DFT results

r²SCAN gives Al at the coincidence interface of Ir(111) with N-terminated TiN(111) (one solute atom per 1.02 nm², matched at 16:13 surface cells, rotated by 13.9°, TiN strained by 0.8% and 0.8%) (remark: not checked against measurements; an idealized interface, with no sites tried inside the TiN) a free-surface segregation energy from a substitutional site in bulk Ir (negative if bound) (solute on the Ir fracture surface) of -0.62 eV.
r²SCAN predicts that Ir (fcc) sigma-7 (321)[-111] symmetric tilt grain boundary with F solute (solute concentration at the boundary of 1 atom/0.83 nm²) (remark: not checked against measurements) has a free-surface segregation energy from a substitutional site in bulk Ir (negative if bound) (solute left where the cleavage finds it) of -4.19 eV.
r²SCAN predicts that W at the Ir/SiO2 coincidence phase boundary, (111) plane of Ir against the O-terminated (0001) plane of α-quartz SiO2 (A = 0.83 nm² per solute, coincidence lattice of 13:4 surface meshes, azimuthal rotation 13.9°, SiO2 strained by -0.4% and -0.4%) (remark: not checked against measurements; an idealized interface, with no sites tried inside the SiO2; the partner has distorted; the fracture surfaces are metastable; the bare oxygen-rich face may have a lower form) has a free-surface segregation energy from a substitutional site in bulk Ir (negative if bound) (solute on the Ir fracture surface) of -0.45 eV.